Compound; Symmetry; Theory; Result
In3Al2GaN3As3; Cm; PET-MAD-S 1.6 (machine-learned potential); V/N 18.9 Å³/atom
BaPbAl4Te8 (barium lead aluminum telluride); P422; SevenNet-l3i5 (machine-learned potential); E_form -0.68 eV per atom